Simulation summary

Q: What does ωB97M-V/SMD//B3LYP-D4 give for the Zn-O bond-breaking reaction between HCl and Zn(OH)(H$_{2}$O)$_{2}$-OSn(OH)$_{3}$ in water (model cluster for oxides of In, Ga, Zn or Sn, including IGZO and ITO) (reactants plus 3 explicit H2O, preformed etchant complex conc. 1 M, incoming group attaches to the metal first) (remark: this method missed its lab check; includes the metal's uptake of water; the metal may hold too few waters; forms with a further bridge, which can be much lower, were left out)?
A: The electronic energy of the reactant complex relative to the separated reactants is -196.1 kJ/mol, the electronic energy of the first transition state relative to the separated reactants (Zn-Cl forms) is -186.3 kJ/mol, the electronic energy of the intermediate relative to the separated reactants (with the bond whole and a new group other than water on the metal) is -217.7 kJ/mol, the electronic energy of the second transition state relative to the separated reactants (Zn-O breaks) is -198.9 kJ/mol and the electronic energy of the product complex relative to the separated reactants is -214.4 kJ/mol.

Q: What does ωB97M-V/SMD//B3LYP-D4 give for the aqueous cleavage of the Si-O bond of SiF3-OSiF3 (a cluster model of SiO2) by HF2⁻ (3 further explicit waters, etchant at 1 mol/L, associative path) (remark: this method missed its lab check)?
A: The electronic energy of the reactant complex relative to the separated reactants is -44.0 kJ/mol, the electronic energy of the first intermediate relative to the separated reactants (adduct) is -93.3 kJ/mol, the electronic energy of the second transition state relative to the separated reactants (Si-F forms and 4 H transfers) is -69.4 kJ/mol, the electronic energy of the second intermediate relative to the separated reactants (adduct) is -130.0 kJ/mol, the electronic energy of the third transition state relative to the separated reactants (Si-O breaks) is -95.1 kJ/mol and the electronic energy of the third intermediate relative to the separated reactants (adduct) is -105.4 kJ/mol.

Task: estimate the ωB97M-V/SMD//B3LYP-D4 result for the aqueous oxidation of the Ge-Ge bond of GeH(SiH3)2-GeH3 (a cluster model of SiGe) by peracetic acid (3 additional explicit water molecules, 1 M etchant, single-step oxidation) (remark: this method missed its lab check).
Answer: electronic energy of the reactant complex relative to the separated reactants -34.7 kJ/mol and electronic energy of the product complex relative to the separated reactants -383.3 kJ/mol

Task: estimate the ωB97M-V/SMD//B3LYP-D4 result for the aqueous cleavage of the Si-O bond of Si(OH)2(O⁻)-OSiH3 (a cluster model of SiO2 in an alkali) by HF2⁻ (3 additional explicit water molecules, 1 M etchant, associative mechanism) (remark: this method missed its lab check; continuum solvation is poor at so high a charge).
Answer: electronic energy of the reactant complex relative to the separated reactants -100.5 kJ/mol, electronic energy of the first transition state relative to the separated reactants (Si-F forms) -73.2 kJ/mol, electronic energy of the intermediate relative to the separated reactants (adduct) -91.1 kJ/mol, electronic energy of the second transition state relative to the separated reactants (Si-O breaks) -50.7 kJ/mol and electronic energy of the product complex relative to the separated reactants -81.2 kJ/mol

Q: What does ωB97M-V/SMD//B3LYP-D4 give for the aqueous cleavage of the In-O bond of [In(OH)3-OSi(OH)3]⁻ (a cluster model of a silicate of In) by F⁻ (3 further explicit waters, etchant at 1 mol/L, a path on which the metal first binds the new group) (remark: this method missed its lab check; continuum solvation is poor at so high a charge; includes the metal's uptake of water; the metal may hold too few waters; forms with a further bridge, which can be much lower, were left out)?
A: The electronic energy of the reactant complex relative to the separated reactants is -76.9 kJ/mol, the electronic energy of the first transition state relative to the separated reactants (In-F forms) is -57.7 kJ/mol, the electronic energy of the first intermediate relative to the separated reactants (with the bond whole and a new group other than water on the metal) is -81.2 kJ/mol, the electronic energy of the second transition state relative to the separated reactants (2 H transfers) is -34.8 kJ/mol, the electronic energy of the second intermediate relative to the separated reactants (with the bond whole and a new group other than water on the metal) is -51.4 kJ/mol and the electronic energy of the third transition state relative to the separated reactants (In-O breaks) is -47.8 kJ/mol.

Task: estimate the ωB97M-V/SMD//B3LYP-D4 result for the aqueous cleavage of the Si-N bond of Si(NH2)3-NH2 (a cluster model of silicon nitride) by water (helped by NH4⁺) (3 additional explicit water molecules, 1 M etchant, associative mechanism) (remark: this method missed its lab check).
Answer: electronic energy of the reactant complex relative to the separated reactants -52.8 kJ/mol, electronic energy of the first transition state relative to the separated reactants (Si-O forms and H transfer) -25.4 kJ/mol, electronic energy of the intermediate relative to the separated reactants (adduct) -87.1 kJ/mol, electronic energy of the second transition state relative to the separated reactants (Si-N breaks) -65.8 kJ/mol and electronic energy of the product complex relative to the separated reactants -154.2 kJ/mol

Q: What does ωB97M-V/SMD//B3LYP-D4 give for the aqueous oxidation of the Si-Ge bond of Si(GeH3)2F-GeH3 (a cluster model of SiGe) by H2O2 (3 further explicit waters, etchant at 1 mol/L, multistep oxidation) (remark: this method missed its lab check)?
A: The electronic energy of the reactant complex relative to the separated reactants is -29.5 kJ/mol, the electronic energy of the first transition state relative to the separated reactants (Si-O forms and H transfer) is -5.8 kJ/mol, the electronic energy of the intermediate relative to the separated reactants (adduct) is -7.7 kJ/mol, the electronic energy of the second transition state relative to the separated reactants (Ge-O forms, Si-Ge breaks and O-O breaks) is 38.0 kJ/mol and the electronic energy of the product complex relative to the separated reactants is -485.0 kJ/mol.

Q: What does ωB97M-V/SMD//B3LYP-D4 give for the aqueous cleavage of the Zn-O bond of Zn(OH)(H2O)2-OGa(OH)2(H2O) (a cluster model of an oxide of In, Ga, Zn or Sn, such as IGZO or ITO) by acid hydrolysis with H3O⁺ (hydrolysis in 1 M etchant with 3 extra explicit solvent waters) (remark: this method missed its lab check; includes the metal's uptake of water; the metal may hold too few waters; forms with a further bridge, which can be much lower, were left out)?
A: The electronic energy of the reactant complex relative to the separated reactants is -134.3 kJ/mol, the electronic energy of the transition state relative to the separated reactants (Zn-O breaks) is -109.4 kJ/mol and the electronic energy of the product complex relative to the separated reactants is -118.5 kJ/mol.

Task: estimate the ωB97M-V/SMD//B3LYP-D4 result for the aqueous cleavage of the Hf-O bond of Hf(OH)3-OHf(OH)3 (a cluster model of HfO2) by two HF (3 further explicit waters, etchant at 1 mol/L, its parts already together, a path on which the metal first binds the new group) (remark: this method missed its lab check; includes the metal's uptake of water; the metal may hold too few waters; forms with a further bridge, which can be much lower, were left out).
Answer: electronic energy of the reactant complex relative to the separated reactants -184.9 kJ/mol, electronic energy of the first transition state relative to the separated reactants (Hf-F forms and H transfer) -173.3 kJ/mol, electronic energy of the first intermediate relative to the separated reactants (with the bond whole and a new group other than water on the metal) -251.7 kJ/mol, electronic energy of the second transition state relative to the separated reactants (Hf-F forms and 2 H transfers) -199.1 kJ/mol, electronic energy of the second intermediate relative to the separated reactants (with the bond whole and a new group other than water on the metal) -299.4 kJ/mol and electronic energy of the third transition state relative to the separated reactants (2 H transfers) -231.4 kJ/mol

Q: What does ωB97M-V/SMD//B3LYP-D4 give for the aqueous oxidation of the Si-H bond of Si(SiH3)(NH2)(OH)-H (a cluster model of silicon with nitrogen) by HO2⁻ (extra explicit H2O: 3, etchant: 1 mol/L, reaction type: multistep oxidation) (remark: this method missed its lab check)?
A: The electronic energy of the reactant complex relative to the separated reactants is -60.2 kJ/mol, the electronic energy of the first transition state relative to the separated reactants (Si-O forms) is -43.7 kJ/mol, the electronic energy of the intermediate relative to the separated reactants (adduct) is -67.1 kJ/mol and the electronic energy of the product complex relative to the separated reactants is -511.9 kJ/mol.

Q: What does ωB97M-V/SMD//B3LYP-D4 give for the aqueous oxidation of the Si-H bond of Si(OSiH3)3-H (a cluster model of silicon's native oxide) by H2O2 with H3O⁺ (3 extra waters included explicitly, relative to the preassociated etchant at 1 M, multistep oxidation path) (remark: this method missed its lab check)?
A: The electronic energy of the reactant complex relative to the separated reactants is -31.1 kJ/mol, the electronic energy of the first transition state relative to the separated reactants (Si-O forms and 2 H transfers) is 27.2 kJ/mol, the electronic energy of the intermediate relative to the separated reactants (adduct) is 13.5 kJ/mol, the electronic energy of the second transition state relative to the separated reactants (H-O forms, Si-H breaks, O-O breaks and 2 H transfers) is 73.7 kJ/mol and the electronic energy of the product complex relative to the separated reactants is -501.2 kJ/mol.

Task: estimate the ωB97M-V/SMD//B3LYP-D4 result for H$_{2}$SO$_{4}$ attack on a Sn(OH)$_{3}$-OSn(OH)$_{3}$ cluster representing SnO$_{2}$ with Sn–O bond rupture in aqueous medium (reactants plus 3 explicit H2O, preformed etchant complex conc. 1 M, incoming group attaches to the metal first) (remark: this method missed its lab check; includes the metal's uptake of water; the metal may hold too few waters; forms with a further bridge, which can be much lower, were left out).
Answer: electronic energy of the reactant complex relative to the separated reactants -186.4 kJ/mol, electronic energy of the first transition state relative to the separated reactants (Sn-O forms) -172.3 kJ/mol, electronic energy of the first intermediate relative to the separated reactants (with the bond whole and a new group other than water on the metal) -231.3 kJ/mol, electronic energy of the second transition state relative to the separated reactants (H transfer) -171.3 kJ/mol, electronic energy of the second intermediate relative to the separated reactants (with the bond whole and a new group other than water on the metal) -175.0 kJ/mol and electronic energy of the third transition state relative to the separated reactants (Sn-O breaks) -169.1 kJ/mol

Task: estimate the ωB97M-V/SMD//B3LYP-D4 result for Ge-O bond breaking by H$_{3}$PO$_{4}$(aq) in a cluster model of germanium (GeH$_{2}$(GeH$_{3}$)-OH) (3 additional explicit water molecules, 1 M etchant, associative mechanism) (remark: this method missed its lab check).
Answer: electronic energy of the reactant complex relative to the separated reactants -44.0 kJ/mol, electronic energy of the first transition state relative to the separated reactants (Ge-O forms and H transfer) -8.2 kJ/mol, electronic energy of the intermediate relative to the separated reactants (adduct) -54.8 kJ/mol and electronic energy of the product complex relative to the separated reactants -65.2 kJ/mol

Task: estimate the ωB97M-V/SMD//B3LYP-D4 result for the aqueous cleavage of the Si-O bond of Si(OH)2F-OH by HF2⁻ (3 further explicit waters, etchant at 1 mol/L, associative path) (remark: this method missed its lab check).
Answer: electronic energy of the reactant complex relative to the separated reactants -64.0 kJ/mol, electronic energy of the first transition state relative to the separated reactants (Si-F forms and H transfer) -37.6 kJ/mol, electronic energy of the first intermediate relative to the separated reactants (adduct) -70.5 kJ/mol, electronic energy of the second transition state relative to the separated reactants (2 H transfers) -36.8 kJ/mol, electronic energy of the second intermediate relative to the separated reactants (adduct) -58.9 kJ/mol and electronic energy of the third transition state relative to the separated reactants (Si-O breaks) -51.2 kJ/mol

Task: estimate the ωB97M-V/SMD//B3LYP-D4 result for cleavage of the Si–O bond in Si(CH$_{3}$)(OH)$_{2}$-OSiH$_{3}$, a molecular model of low-k organosilicate glass, by the OH⁻ ion in water (3 additional explicit water molecules, 1 M etchant, associative mechanism) (remark: this method missed its lab check).
Answer: electronic energy of the reactant complex relative to the separated reactants -79.6 kJ/mol, electronic energy of the first transition state relative to the separated reactants (Si-O forms) -27.6 kJ/mol, electronic energy of the intermediate relative to the separated reactants (adduct) -58.3 kJ/mol, electronic energy of the second transition state relative to the separated reactants (Si-O breaks) -45.0 kJ/mol and electronic energy of the product complex relative to the separated reactants -84.5 kJ/mol

Task: estimate the ωB97M-V/SMD//B3LYP-D4 result for the hydrolytic cleavage of the Si–H bond in Si(OH)$_{3}$-H in liquid water (+3 explicit H2O, pure H2O, associative) (remark: this method missed its lab check).
Answer: electronic energy of the reactant complex relative to the separated reactants -43.0 kJ/mol, electronic energy of the first transition state relative to the separated reactants (Si-O forms and 2 H transfers) 34.8 kJ/mol, electronic energy of the intermediate relative to the separated reactants (adduct) 25.3 kJ/mol, electronic energy of the second transition state relative to the separated reactants (Si-H breaks and H transfer) 58.0 kJ/mol and electronic energy of the product complex relative to the separated reactants -98.6 kJ/mol

Task: estimate the ωB97M-V/SMD//B3LYP-D4 result for the aqueous cleavage of the Si-O bond of Si(CH3)2F-OSiH3 (a cluster model of a low-k organosilicate) by acid hydrolysis with H3O⁺ (3 further explicit waters, etchant at 1 mol/L, associative path) (remark: this method missed its lab check; probably too high, as the hydronium must stay beside the bond).
Answer: electronic energy of the reactant complex relative to the separated reactants -27.0 kJ/mol, electronic energy of the first transition state relative to the separated reactants (Si-O forms and 2 H transfers) 32.5 kJ/mol and electronic energy of the product complex relative to the separated reactants -13.7 kJ/mol

Q: What does ωB97M-V/SMD//B3LYP-D4 give for the attack of H$_{2}$SO$_{4}$(aq) that breaks the Si–N bond of Si(OH)$_{3}$-NHSiH$_{3}$ (a cluster representing silicon nitride) (explicit solvation by 3 extra waters, 1 molar etchant in preassociated form, associative channel) (remark: this method missed its lab check)?
A: The electronic energy of the reactant complex relative to the separated reactants is -62.0 kJ/mol, the electronic energy of the first transition state relative to the separated reactants (Si-O forms) is -48.8 kJ/mol, the electronic energy of the intermediate relative to the separated reactants (adduct) is -82.7 kJ/mol, the electronic energy of the second transition state relative to the separated reactants (Si-N breaks) is -53.6 kJ/mol and the electronic energy of the product complex relative to the separated reactants is -110.5 kJ/mol.

Q: What does ωB97M-V/SMD//B3LYP-D4 give for the aqueous cleavage of the Si-O bond of Si(OSiH3)2(CH3)-OSiH3 (a cluster model of a low-k organosilicate) by HO2⁻ (keeping its O-O bond) (3 additional explicit water molecules, 1 M etchant, associative mechanism) (remark: this method missed its lab check)?
A: The electronic energy of the reactant complex relative to the separated reactants is -31.3 kJ/mol, the electronic energy of the first transition state relative to the separated reactants (Si-O forms) is -16.6 kJ/mol, the electronic energy of the intermediate relative to the separated reactants (adduct) is -57.7 kJ/mol, the electronic energy of the second transition state relative to the separated reactants (Si-O breaks) is -10.3 kJ/mol and the electronic energy of the product complex relative to the separated reactants is -46.1 kJ/mol.

Q: What does ωB97M-V/SMD//B3LYP-D4 give for the wet-etch step in which aqueous HF$_{2}$⁻ breaks the Si-N bond of the SiCN cluster model Si(CH$_{3}$)(OH)$_{2}$-NHSiH$_{3}$ (3 additional explicit water molecules, 1 M etchant, associative mechanism) (remark: this method missed its lab check)?
A: The electronic energy of the reactant complex relative to the separated reactants is -51.6 kJ/mol, the electronic energy of the first transition state relative to the separated reactants (Si-F forms) is -9.0 kJ/mol, the electronic energy of the intermediate relative to the separated reactants (adduct) is -70.0 kJ/mol, the electronic energy of the second transition state relative to the separated reactants (Si-N breaks) is -65.3 kJ/mol and the electronic energy of the product complex relative to the separated reactants is -100.4 kJ/mol.

Task: estimate the ωB97M-V/SMD//B3LYP-D4 result for HF attack on a Ge(OH)$_{3}$-OGeH$_{3}$ cluster representing GeO$_{2}$ with Ge–O bond rupture in aqueous medium (3 additional explicit water molecules, 1 M etchant, associative mechanism) (remark: this method missed its lab check).
Answer: electronic energy of the reactant complex relative to the separated reactants -38.9 kJ/mol, electronic energy of the first transition state relative to the separated reactants (Ge-F forms and 2 H transfers) -25.6 kJ/mol, electronic energy of the first intermediate relative to the separated reactants (adduct) -49.3 kJ/mol, electronic energy of the second transition state relative to the separated reactants (H transfer) -50.5 kJ/mol, electronic energy of the second intermediate relative to the separated reactants (adduct) -62.5 kJ/mol and electronic energy of the third transition state relative to the separated reactants (Ge-O breaks) -43.3 kJ/mol

Q: What does ωB97M-V/SMD//B3LYP-D4 give for the aqueous etch step in which water, assisted by HF, cleaves the Si-Si bond of the Si cluster model Si(SiH$_{3}$)(OH)$_{2}$-SiH$_{3}$ (extra explicit H2O: 3, etchant: 1 mol/L, pathway: direct, no adduct) (remark: this method missed its lab check)?
A: The electronic energy of the reactant complex relative to the separated reactants is -41.1 kJ/mol, the electronic energy of the first transition state relative to the separated reactants (Si-O forms, Si-Si breaks and H transfer) is 37.2 kJ/mol, the electronic energy of the intermediate relative to the separated reactants (with the bond broken and a new group on the center) is 35.1 kJ/mol, the electronic energy of the second transition state relative to the separated reactants (2 H transfers) is 46.2 kJ/mol and the electronic energy of the product complex relative to the separated reactants is -138.1 kJ/mol.

Task: estimate the ωB97M-V/SMD//B3LYP-D4 result for the reaction in which peracetic acid oxidizes the Si–Ge bond of the SiGe model cluster SiH(SiH$_{3}$)$_{2}$–GeH$_{3}$ in water (3 additional explicit water molecules, 1 M etchant, single-step oxidation) (remark: this method missed its lab check).
Answer: electronic energy of the reactant complex relative to the separated reactants -30.9 kJ/mol, electronic energy of the transition state relative to the separated reactants (Si-O forms, Ge-O forms, Si-Ge breaks, O-O breaks and 2 H transfers) 73.7 kJ/mol and electronic energy of the product complex relative to the separated reactants -448.5 kJ/mol

Q: What does ωB97M-V/SMD//B3LYP-D4 give for Ta$_{2}$O$_{5}$ etching by aqueous HF$_{2}$⁻ plus NH$_{4}$⁺ (cluster TaO(OH)$_{2}$-OTaO(OH)$_{2}$, Ta-O bond broken) (reactants plus 3 explicit H2O, preformed etchant complex conc. 1 M, incoming group attaches to the metal first) (remark: this method missed its lab check; includes the metal's uptake of water; the metal may hold too few waters; forms with a further bridge, which can be much lower, were left out)?
A: The electronic energy of the reactant complex relative to the separated reactants is -132.8 kJ/mol, the electronic energy of the first transition state relative to the separated reactants (Ta-F forms) is -127.2 kJ/mol, the electronic energy of the first intermediate relative to the separated reactants (with the bond whole and a new group other than water on the metal) is -189.2 kJ/mol, the electronic energy of the second transition state relative to the separated reactants (Ta-F forms) is -168.2 kJ/mol, the electronic energy of the second intermediate relative to the separated reactants (with the bond whole and a new group other than water on the metal) is -245.6 kJ/mol and the electronic energy of the third transition state relative to the separated reactants (3 H transfers) is -172.3 kJ/mol.

Task: estimate the ωB97M-V/SMD//B3LYP-D4 result for the Ga–O bond-breaking reaction of the Ga$_{2}$O$_{3}$ model cluster Ga(OH)$_{2}$(H$_{2}$O)-OGa(OH)$_{2}$(H$_{2}$O) with AcOH in water (with 3 extra explicit water molecules and 1 M etchant, route where the new group first attaches to the metal) (remark: this method missed its lab check; includes the metal's uptake of water; the metal may hold too few waters; forms with a further bridge, which can be much lower, were left out).
Answer: electronic energy of the reactant complex relative to the separated reactants -86.4 kJ/mol, electronic energy of the first transition state relative to the separated reactants (Ga-O forms and H transfer) -75.2 kJ/mol, electronic energy of the intermediate relative to the separated reactants (with the bond whole and a new group other than water on the metal) -111.7 kJ/mol, electronic energy of the second transition state relative to the separated reactants (Ga-O breaks) -53.8 kJ/mol and electronic energy of the product complex relative to the separated reactants -79.4 kJ/mol

Q: What does ωB97M-V/SMD//B3LYP-D4 give for HF attack on a Si(OSiH$_{3}$)$_{2}$(OH)-OH cluster representing SiO$_{2}$ with Si–O bond rupture in aqueous medium (3 additional explicit water molecules, 1 M etchant, associative mechanism) (remark: this method missed its lab check)?
A: The electronic energy of the reactant complex relative to the separated reactants is -38.1 kJ/mol, the electronic energy of the first transition state relative to the separated reactants (Si-F forms and H transfer) is -10.7 kJ/mol, the electronic energy of the first intermediate relative to the separated reactants (adduct) is -35.2 kJ/mol, the electronic energy of the second transition state relative to the separated reactants (2 H transfers) is -14.0 kJ/mol, the electronic energy of the second intermediate relative to the separated reactants (adduct) is -44.5 kJ/mol and the electronic energy of the third transition state relative to the separated reactants (Si-O breaks) is -34.3 kJ/mol.

Task: estimate the ωB97M-V/SMD//B3LYP-D4 result for H$_{3}$PO$_{4}$ attack on a Si(OSiH$_{3}$)$_{2}$Cl-OSiH$_{3}$ cluster representing SiO$_{2}$ with Si–O bond rupture in aqueous medium (3 additional explicit water molecules, 1 M etchant, associative mechanism) (remark: this method missed its lab check).
Answer: electronic energy of the reactant complex relative to the separated reactants -42.2 kJ/mol, electronic energy of the first transition state relative to the separated reactants (Si-O forms) -29.5 kJ/mol, electronic energy of the intermediate relative to the separated reactants (adduct) -44.2 kJ/mol, electronic energy of the second transition state relative to the separated reactants (Si-O breaks and H transfer) 1.3 kJ/mol and electronic energy of the product complex relative to the separated reactants -27.3 kJ/mol

Q: What does ωB97M-V/SMD//B3LYP-D4 give for the wet-etch step in which aqueous OH⁻ breaks the Ga-O bond of the Ga$_{2}$O$_{3}$ cluster model GaF$_{2}$(H$_{2}$O)-OGa(OH)$_{2}$(H$_{2}$O) (hydrolysis in 1 M etchant with 3 extra explicit solvent waters) (remark: this method missed its lab check; includes the metal's uptake of water; the metal may hold too few waters; forms with a further bridge, which can be much lower, were left out)?
A: The electronic energy of the reactant complex relative to the separated reactants is -163.2 kJ/mol, the electronic energy of the transition state relative to the separated reactants (Ga-O breaks) is -133.6 kJ/mol and the electronic energy of the product complex relative to the separated reactants is -144.5 kJ/mol.

Q: What does ωB97M-V/SMD//B3LYP-D4 give for the aqueous cleavage of the Si-O bond of Si(OH)2-O in the ring Si(OH)2O(SiH2O)4 (a cluster model of SiO2) by acid hydrolysis with H3O⁺ (3 additional explicit water molecules, 1 M etchant, associative mechanism) (remark: this method missed its lab check; probably too high, as the hydronium must stay beside the bond)?
A: The electronic energy of the reactant complex relative to the separated reactants is -43.2 kJ/mol, the electronic energy of the first transition state relative to the separated reactants (Si-O forms) is 1.0 kJ/mol, the electronic energy of the first intermediate relative to the separated reactants (adduct) is -6.4 kJ/mol, the electronic energy of the second transition state relative to the separated reactants (H transfer) is 12.5 kJ/mol, the electronic energy of the second intermediate relative to the separated reactants (adduct) is 6.7 kJ/mol and the electronic energy of the third transition state relative to the separated reactants (Si-O breaks and 2 H transfers) is 16.8 kJ/mol.

Q: What does ωB97M-V/SMD//B3LYP-D4 give for Si–Si bond oxidation by H$_{2}$O$_{2}$ in the presence of NH$_{3}$ in water (SiH$_{2}$(SiH$_{3}$)-SiH$_{3}$ cluster model of Si) (3 extra waters included explicitly, relative to the preassociated etchant at 1 M, multistep oxidation path) (remark: this method missed its lab check)?
A: The electronic energy of the reactant complex relative to the separated reactants is -23.7 kJ/mol, the electronic energy of the first transition state relative to the separated reactants (Si-O forms and H transfer) is 0.2 kJ/mol, the electronic energy of the intermediate relative to the separated reactants (adduct) is -6.8 kJ/mol, the electronic energy of the second transition state relative to the separated reactants (Si-O forms, Si-Si breaks and O-O breaks) is 27.4 kJ/mol and the electronic energy of the product complex relative to the separated reactants is -528.2 kJ/mol.

Q: What does ωB97M-V/SMD//B3LYP-D4 give for the wet-etch step in which aqueous OH⁻ breaks the Sn-O bond of the SnO$_{2}$ cluster model Sn(OH)$_{3}$-OSn(OH)$_{3}$ (hydrolysis in 1 M etchant with 4 extra explicit solvent waters) (remark: this method missed its lab check; includes the metal's uptake of water; the metal may hold too few waters; forms with a further bridge, which can be much lower, were left out)?
A: The electronic energy of the reactant complex relative to the separated reactants is -231.4 kJ/mol, the electronic energy of the transition state relative to the separated reactants (Sn-O breaks) is -189.7 kJ/mol and the electronic energy of the product complex relative to the separated reactants is -195.8 kJ/mol.

Task: estimate the ωB97M-V/SMD//B3LYP-D4 result for the aqueous cleavage of the Si-C bond of Si(OH)3-CH3 (a cluster model of a low-k organosilicate) by water (helped by NH3) (3 further explicit waters, etchant at 1 mol/L, associative path) (remark: this method missed its lab check).
Answer: electronic energy of the reactant complex relative to the separated reactants -49.5 kJ/mol, electronic energy of the first transition state relative to the separated reactants (Si-O forms and H transfer) 11.3 kJ/mol, electronic energy of the intermediate relative to the separated reactants (adduct) -13.3 kJ/mol, electronic energy of the second transition state relative to the separated reactants (Si-C breaks and H transfer) 100.7 kJ/mol and electronic energy of the product complex relative to the separated reactants -126.4 kJ/mol